Calculated properties

titanium carbide (TiC) (Fm-3m), vacancy-mediated migration of Mn, substitutional on the C site, paired with a C vacancy, chemical potentials limited by the elemental phases or spontaneous vacancy formation, competing compounds neglected by DFT-r2SCAN (remark: this method missed its lab check; a lower path may be missing; diffusion in real samples may be far faster) → activation energy for diffusion including vacancy formation in the titanium-rich limit 1.78 eV, activation energy for diffusion including vacancy formation in the carbon-rich limit 2.58 eV
hydroxylated wurtzite ZnO(0001), with 5.6 bridging OH per nm², surface Zn atom (bonded to 3 O, and to Cl of the adsorbate; 1.3 Å below the adsorbate-free surface's top heavy atom) beside reacted SiMe3Cl (split into C3H9Si (on O) and Cl (on Zn)), coverage 0.92 per nm² by r2SCAN ΔSCF on r2SCAN+rVV10 geometries (remark: its lab check passed, but had no case like this; the slab has an unscreened polarization field; the slab's own field lowers the top's lines by roughly 0.2 eV against the substrate's; other products may be lower) → ΔE_B(Zn 2p3/2) relative to the substrate line 0.37 eV, ΔBE_initial(Zn 2p3/2) vs. substrate peak 0.28 eV
gaseous InClBr2⁺, doublet, cation of: dibromochloroindium by ωB97X-D3(BJ) → q_Hirshfeld(In) 0.79 e, q_Hirshfeld(Cl) -0.06 e, Hirshfeld charge on each Br atom 0.14 e, Hirshfeld atomic spin population of indium 0.01, Hirshfeld atomic spin population of chlorine 0.00, Hirshfeld atomic spin population of each Br 0.49
Si (Fd-3m), (110) biaxial tension, equal in-plane strains, zero out-of-plane normal stress by DFT-PBEsol → mean in-plane Cauchy stress at a biaxial strain of 0.8% 1.62 GPa, mean in-plane Cauchy stress at a biaxial strain of 2% 3.95 GPa, mean in-plane Cauchy stress at a biaxial strain of 4% 7.49 GPa, mean in-plane Cauchy stress at a biaxial strain of 6% 10.5 GPa, mean in-plane Cauchy stress at a biaxial strain of 8% 13.0 GPa, mean in-plane Cauchy stress at a biaxial strain of 10% 15.0 GPa